CsSb₂ (Fd3̄m) / PET-OMAD-S (machine-learned potential) (remark: without LO-TO splitting) / ω_max(Γ): 96 1/cm